When tetragonal LuAg<sub>16</sub>B<sub>15</sub>Se<sub>32</sub> (space group I-4) is calculated with r2SCANh, the formation energy is -0.20 eV per atom.
Experiment gives SrO2 (I4/mmm) a formation enthalpy of -633.4 kJ/mol, or -2.188 eV/atom (298 K). We ran BEEF-vdW on SrO2 (space group I4/mmm) (compare: structure) and found that its formation energy in BEEF-vdW is -1.952 eV per atom, its spread of the formation energy over BEEF-vdW's ensemble is 0.280 eV per atom, its spread of the energy above the lower structure in its try's report is 8 meV per atom and its share of the ensemble in which it lies below the lower structure in its try's report is 0.00 %.
When trigonal SnSb<sub>2</sub>Te<sub>3</sub> (space group P3m1) is calculated with r2SCAN+rVV10, the formation energy is -0.16 eV per atom.
We ran PBEsol, at the ground state's structure on orthorhombic Gd<sub>2</sub>OSe<sub>2</sub> (space group Pnma) and found that its estimated depth of Ce³⁺'s 5d level below the conduction band is 0.08 eV.
When the (10-10) surface plane of hexagonal Sc<sub>3</sub>GaN<sub>2</sub> (space group P6<sub>3</sub>/mmc) is calculated with r2SCAN+rVV10, the work function is 3.07 eV.
We ran DFT-r2SCAN on triclinic Ba<sub>2</sub>CuZr<sub>3</sub>F<sub>20</sub> (space group P1) and found that its density is 4.26 g/cm³, its energy above competing phases is 39 meV/atom and its cohesive energy is 5.20 eV/atom.
When dilute-limit W incorporation in AlB2-type TiB<sub>2</sub> (space group P6/mmm) is calculated with DFT-r2SCAN, the heat of solution of W on Ti's site is -1.06 eV, the heat of solution of W on Ti's site at saturation is 0.05 eV, the change of volume by one atom of W on Ti's site is -0.2 Å³ and the binding energy of W on Ti's site with a vacancy is 0.79 eV.
When rhombohedral Mg<sub>8</sub>Mn<sub>3</sub>O<sub>11</sub> (space group R-3m) is calculated with r2SCAN+U+rVV10, the bulk modulus is 167 GPa.
When C15 CaNi2 (space group Fd-3m) is calculated with DFT-r2SCAN, the volume is 15.0 Å³ per atom.
When rhombohedral BaSrO<sub>2</sub> (space group R-3m) is calculated with r2SCAN0, the calculated band gap is 4.98 eV.
We ran DFT-r2SCAN on tetragonal Sc<sub>2</sub>Mg<sub>2</sub>Ru (space group I4/mmm) and found that its density is 3.86 g/cm³, its energy above competing phases is -3 meV/atom, its cohesive energy is 3.90 eV/atom and its states at Fermi level is 0.45 per eV per atom.
When monoclinic Ag<sub>3</sub>Au<sub>2</sub> (space group C2/m) is calculated with r2SCAN+rVV10, the volume is 17.0 Å³ per atom.
When Sc6SiSe5 (space group C2/m) is calculated with DFT-r2SCAN, the bulk modulus is 83 GPa.
When interstitial H in moganite-type AlPO4 (space group P2/c) is calculated with the study of a defect (r2SCAN, against HSE06's band edges), the defect's formation energy in mid-gap, under the growth that favours it is 1.82 eV.
When triclinic CaZn<sub>15</sub>V<sub>16</sub>O<sub>48</sub> (space group P1) is calculated with r2SCAN+U (remark: the magnetic order is undecided), the largest atomic moment is 0.81 μB, the magnetisation is 0.21 T and the lead of parallel spins over the best other order is 0.0 meV per magnetic atom.
We ran DFT-r2SCAN on ScB12 (space group Fm-3m) and found that its net magnetic moment is 0.00 μB per atom.
When hexagonal Ca<sub>3</sub>AsP<sub>2</sub> (space group P-62m) is calculated with DFT-r2SCAN, the bulk modulus is 54 GPa.
We ran an optimally tuned hybrid with spin-orbit coupling on rhombohedral Sr<sub>6</sub>P<sub>3</sub>N (space group R-3) and found that its calculated band gap is 1.82 eV.
When orthorhombic Ca<sub>2</sub>Cl<sub>3</sub>F (space group Ibam) is calculated with r2SCAN+rVV10, the formation energy is -3.14 eV per atom.
We ran DFT-r2SCAN on Cs4Ca3F10 (space group I4/mmm) and found that its density is 4.18 g/cm³, its energy above competing phases is 0 meV/atom and its cohesive energy is 4.68 eV/atom.
When orthorhombic NH<sub>3</sub>BH<sub>3</sub> (space group Cmc2<sub>1</sub>) is calculated with DD-r2SCANH, the excess of the least direct gap over the band gap by DD-r2SCANH is 0.27 eV.
When monoclinic Ba<sub>9</sub>Ca<sub>17</sub>CrO<sub>27</sub> (space group Cm) is calculated with r2SCAN0 (remark: the magnetic order is undecided), the net magnetic moment is 0.07 μB per atom.
We ran DFT-r2SCAN on the (1 1 0) surface plane of tetragonal ScHf<sub>2</sub>Sb (space group I-4) (remark: on (110), next to Hf and Sc) and found that its energy of H2O's fragments side by side in r2SCAN is -3.92 eV.
When Co23Rh24IrAs24 (space group Pm) is calculated with DFT-r2SCAN, the net magnetic moment is 0.28 μB per atom.
When orthorhombic MnSeO<sub>4</sub> (space group Pnma) is calculated with r2SCAN+U+rVV10, the bulk modulus is 64 GPa.
We ran DFT-r2SCAN on the (010) surface of Ca3Ga3Si2 (space group Cmcm) and found that its work function is 3.28 eV.
When orthorhombic K<sub>3</sub>ScSb<sub>2</sub> (space group Ibam) is calculated with r2SCAN+rVV10, the formation energy is -0.77 eV per atom.
When rhombohedral Ba<sub>15</sub>PbZr<sub>4</sub>Ti<sub>12</sub>O<sub>48</sub> (space group R3m) is calculated with DFT-HSE06, the net magnetic moment is 0.00 μB per atom.
When tetragonal InSn<sub>2</sub>Bi (space group I-42d) is calculated with r2SCAN+rVV10, the volume is 36.9 Å³ per atom.
When cubic Ba<sub>2</sub>HfTiO<sub>6</sub> (space group Fm-3m) is calculated with DFT-HSE06, the calculated least direct gap is 4.02 eV.
When triclinic Ag<sub>8</sub>Cu<sub>8</sub>Zn<sub>7</sub>HfSn<sub>8</sub>Se<sub>32</sub> (space group P1) is calculated with r2SCAN+rVV10, the volume is 24.6 Å³ per atom.
We ran DFT-r2SCAN on hexagonal Ba<sub>3</sub>FeRu<sub>2</sub>O<sub>9</sub> (space group P6<sub>3</sub>/mmc) and found that its bulk modulus is 131 GPa.